First-principles data

Sc at the Σ11 (113)[1-10] STGB of Ir (fcc), GB solute coverage = 1.17 atoms nm⁻² | DFT-PBEsol (remark: the same calculation in r2SCAN missed its lab check) | segregation energy from its most stable site in bulk Ir (negative if bound) (most stable site): -0.30 eV